{"formula": "nickel disilicide (NiSi2)", "sg": "#225", "case": "interstitial chlorine (Cl_i)", "xc": "r²SCAN + defect scattering theory", "remark": "not checked against measurements; the real crystal may never be dilute in its defects; a host atom left its site as it relaxed; may depend on the cell's size", "residual resistivity per atomic percent in the dilute limit [μΩ cm per at.%]": 29.4}
{"formula": "amorphous 2:1:1 indium-gallium-zinc oxide", "case": "Zn atom (bonded to 4 O at 1.89 to 2.13 Å), defect-free, melt-quenched sample 5", "xc": "r²SCAN with semicore states", "remark": "such values missed their lab check; a learned potential made the glass", "⁶⁷Zn NQCC (C_Q) [MHz]": -26.4}
{"formula": "pristine GaAs (110) facet", "case": "surface Ga atom (bonded to 3 As, and to Cl of the adsorbate; 0.5 Å below the adsorbate-free surface's top heavy atom) beside intact adsorbed HfCl4, adsorbate coverage of 0.74 per nm²", "xc": "HSE06 ΔSCF on r²SCAN+rVV10 geometries", "remark": "its lab check passed, but had no case like this", "Ga 2p3/2 binding energy shift relative to the substrate peak [eV]": 0.22}
{"formula": "amorphous InGaZnO4 generated with a cooling rate of 3 K/ps", "case": "Ga atom (bonded to 5 O at 1.83 to 2.10 Å), defect-free, melt-quenched sample 7", "xc": "r²SCAN", "remark": "such values missed their lab check; a learned potential made the glass", "C_Q(⁷¹Ga) [MHz]": -7.3, "EFG tensor asymmetry": 0.53}
{"formula": "amorphous 1:3:6 indium-gallium-zinc oxide", "case": "O atom (bonded to 2 Ga and 2 Zn at 1.90 to 2.21 Å), defect-free, melt-quenched sample 4", "xc": "LAK on r²SCAN geometries", "remark": "such values missed their lab check; a learned potential made the glass", "C_Q(¹⁷O) [MHz]": 3.95}
{"formula": "Ta(NH2)Cl3* → Ta(NH)Cl3* + H* on the N-terminated ε-TaN(10-11) surface", "xc": "optB88-vdW//rev-vdW-DF2", "remark": "this method puts whole depositions too far uphill", "ΔEr (each adsorbed species calculated separately) [eV]": -1.11}
{"formula": "elementary step CNH2* + * → CNH* + H* on Ru(10-15)", "xc": "harmonic transition-state theory on RPBE//rev-vdW-DF2", "log10 of the forward rate coefficient in s⁻¹ at 200 °C": 5.2, "log10 of the forward rate coefficient in s⁻¹ at 300 °C": 6.6, "log10 of the forward rate coefficient in s⁻¹ at 400 °C": 7.6, "log₁₀(k_−1/s⁻¹), reverse step, per site with θ = 1 for each reacting adsorbate, T = 300 °C": -0.5}
{"formula": "bare RuAl(110)", "case": "Cl atom (in Cl2MoO2; bonded to Mo, and to Ru of the surface) of reacted MoO2Cl2 (split into Cl2MoO (on Al and Ru) and O (on Al and Ru)), coverage 1.00 per nm²", "xc": "r²SCAN ΔSCF on r²SCAN+rVV10 geometries", "remark": "not checked against measurements; other products may be lower", "Cl 2p3/2 XPS chemical shift referenced to Cl bonded to Mo in the free MoO2Cl2 molecule after addition of the adsorbate-free surface's work function [eV]": -3.03, "ΔBE_initial(Cl 2p3/2) vs. Cl bonded to Mo in MoO2Cl2(g), with Φ of the adsorbate-free surface added [eV]": -0.30, "core-hole screening part of the Cl 2p3/2 CLS relative to Cl bonded to Mo in an isolated MoO2Cl2 molecule, with the pre-adsorption surface work function added to the binding energy [eV]": -2.73}
{"formula": "In-Zn-O in the amorphous phase (In:Zn at. ratio 1:2)", "case": "O atom (bonded to 4 Zn; 3.00 Å from the defect) at an O vacancy holding one H (charge +1; as H on metal; the missing O was bonded to 1 In and 3 Zn; nearest metals Zn at 1.6 Å, Zn at 2.3 Å, In at 2.3 Å, Zn at 2.9 Å and Zn at 3.6 Å)", "xc": "r²SCAN", "remark": "not checked against measurements; a learned potential made the glass; includes a lasting rearrangement of the glass; without the cell's charged background, about 0.2 eV higher per unit of positive charge; with the core hole its sign may differ", "O 1s BE shift (initial state only) vs. mean O BE of the defect-free film [eV]": 0.42, "initial-state chemical shift of the O 1s XPS binding energy from the same atom's defect-free value [eV]": -0.01}
{"formula": "second transition state in the aqueous cleavage of the Al-O bond of Al(OH)2(H2O)-OSi(OH)3 (a cluster model of a silicate of Al) by oxalic acid", "case": "3 further explicit waters, etchant at 1 mol/L, a path on which the metal first binds the new group; at this point: Al-O forms", "xc": "ωB97M-V/SMD//B3LYP-D4", "Al-O WBO (bond to leaving group)": 0.58, "IAO atomic charge at the Al centre [e]": 1.51, "IAO atomic charge on the departing O atom [e]": -1.06, "Al-O Wiberg bond order (forming bond)": 0.06}
{"formula": "m-zirconium(IV) oxide", "case": "vacancy on the zirconium sublattice (V_Zr), M_tot = 0 μ_B at q = -2, M_tot = 1 μ_B at q = -3, metastable state at q = -3", "xc": "HSE06", "remark": "one charge is never the lowest (negative U)", "transition level ε(2−/3−) measured from the VBM [eV]": 2.43, "transition level ε(2−/3−) measured down from the CBM [eV]": 2.86}
{"formula": "Ga-Zn-O in the amorphous phase (Ga:Zn at. ratio 2:1)", "case": "O atom (bonded to 3 Ga and 1 Zn; 2.40 Å from the defect) at an O vacancy holding one H (charge -1; as H on metal; the missing O was bonded to 2 Ga and 2 Zn; nearest metals Ga at 1.1 Å, Ga at 1.7 Å, Zn at 2.5 Å, Ga at 3.2 Å and Zn at 3.4 Å)", "xc": "HSE06 on r²SCAN geometries", "remark": "such values missed their lab check; a learned potential made the glass; metals trap two of the electrons, and in HSE06 such forms are almost never as stable as charge +1; includes a lasting rearrangement of the glass", "C_Q(¹⁷O) [MHz]": 2.60}
{"formula": "gaseous MoCl4(PMe3)2", "case": "name: tetrachlorobis(trimethylphosphine)molybdenum", "xc": "ωB97X-D3(BJ)", "zero-point vibrational energy [eV]": 6.454}
{"formula": "amorphous In-Ga-Zn oxide (In:Ga:Zn = 10:1:1)", "case": "In atom (bonded to 6 O; to 5 O without the defect; 3.73 Å from the defect) at an O vacancy (charge 0; the missing O was bonded to 3 In; nearest metals In at 1.7 Å, In at 2.1 Å, In at 2.1 Å, In at 3.1 Å and In at 3.6 Å)", "xc": "LAK on r²SCAN geometries", "remark": "such values missed their lab check, which had only other elements; a learned potential made the glass", "nuclear quadrupole interaction constant C_Q(¹¹⁵In) [MHz]": 254}
{"formula": "amorphous HfO2 between TaN(001) electrodes", "case": "O atom (bonded to 4 Hf at 2.14 to 2.81 Å and 1 Ta at 2.16 Å; 2.0 Å into the amorphous HfO2 from the electrode's outer plane) in a stack", "xc": "PBEsol ΔSCF on r²SCAN geometries", "remark": "atoms' shifts narrowly missed their lab check; one small model of the interface; the shift's zero is unsure by a few tenths of an eV", "core-level shift (CLS) of O 1s from its mean binding energy in amorphous HfO2 between 3 and 5.5 Å from the metal [eV]": -0.31, "initial-state O 1s CLS relative to the average line 3 to 5.5 Å into the amorphous HfO2 from the metal [eV]": 0.11, "ΔBE(O 1s) from final-state screening (vs. a-HfO2 average at 3–5.5 Å from the metal) [eV]": -0.42}
{"formula": "thiospinel CuIr2S4", "case": "relaxed using the r2SCAN functional", "xc": "r²SCAN + Boltzmann transport with a constant mean free path", "remark": "not checked against measurements", "transverse ordinary magnetoresistance Δρ/ρ0 (three-axis mean, B × mean free path = 100 T·nm) [%]": 1.3, "transverse ordinary magnetoresistance Δρ/ρ0 (three-axis mean, B × mean free path = 1000 T·nm) [%]": 42, "longitudinal orbital MR (three-axis average, field × mean free path = 100 T nm) [%]": 0.81, "longitudinal orbital MR (three-axis average, field × mean free path = 1000 T nm) [%]": 20}
{"formula": "gas-phase ligand-exchange reaction MoCl4 + SiH(CH3)3 → MoHCl3 + SiCl(CH3)3", "xc": "PW6B95-D3(BJ)//ωB97X-D3(BJ)", "remark": "not checked against measurements", "ΔHr(T = 298 K) [kJ/mol]": -3.7}
{"formula": "La4As3", "sg": "#220", "case": "relaxed using the r2SCAN functional", "xc": "PBEsol", "remark": "without dispersion, so weakly bound layers or chains may lie too far apart", "areal ballistic conductance for transport normal to the (001) plane [×10¹⁵ S/m²]": 0.326, "areal ballistic conductance for transport normal to the (110) plane [×10¹⁵ S/m²]": 0.319, "areal ballistic conductance for transport normal to the (111) plane [×10¹⁵ S/m²]": 0.321}
{"formula": "GaAs (F-43m) with Sn on 1.56% of the Ga sites (3.4×10²⁰ cm⁻³)", "case": "periodic array of neutral dopants, at the undoped r2SCAN lattice, no spin-orbit coupling", "xc": "LAK on r²SCAN geometries", "remark": "not checked against measurements", "free-electron density normalized to the dopant density (n/N_dop)": 1}
{"formula": "wurtzite GaN co-doped with Be (25% of cation sites) and Hf (25% of cation sites)", "case": "cell and ions relaxed to zero stress, single Ga24Be12Hf12N48 SQS cell", "xc": "HSE06", "remark": "not checked against measurements", "thickness coupling coefficient kt² [%]": 8.1}
{"formula": "H2O* + O* → 2 OH* on the Rh(211) surface", "xc": "harmonic transition-state theory on r²SCAN+rVV10//rev-vdW-DF2", "remark": "the same calculation in rev-vdW-DF2 missed its lab check on barriers; the barrier may be too low, as DFT didn't follow the whole path; the slab's lower magnetic state isn't used", "log₁₀(k_−1/s⁻¹), reverse step, per site with θ = 1 for each reacting adsorbate, T = 300 °C": 6.7}
{"formula": "the reaction CH3CCHCCH* + O* → CH2CCHCCH* + OH* on Mo(321)", "xc": "RPBE//rev-vdW-DF2", "barrier height from the separately adsorbed reactants [eV]": 1.75}
{"formula": "InGaZnO4 (R3m) containing 3.1×10²¹ cm⁻³ of Nb_In defects (25% of In sites)", "case": "crystal with Ga and Zn in separate layers, periodic array of neutral dopants, at the undoped r2SCAN lattice, site symmetry 3m, no spin-orbit coupling", "xc": "TASK on r²SCAN geometries", "remark": "the same calculation in HSE06 missed its lab check; another form is close in energy, and other methods may prefer it; dopant states pin the Fermi level, so the carrier count is an estimate", "c-axis electron conductivity mass of the pristine host under equivalent rigid-band n-type doping [m₀]": 0.414, "optical effective mass normal to c of the undoped host at the same electron density in the rigid-band approximation [m₀]": 0.396}
{"formula": "Sc segregated to the Σ11 (113)[1-10] symmetric tilt GB in face-centred cubic Ir", "case": "sitting substitutionally on Ir positions, solute excess counted as 2.72 solute atoms per nm²", "xc": "r²SCAN", "minimum Sc-Ir internuclear distance [Å]": 2.72, "Q_Bader of solute Sc [e]": 1.64, "segregation-induced normal expansion of the grain boundary, relative to the undecorated boundary [Å]": 0.06}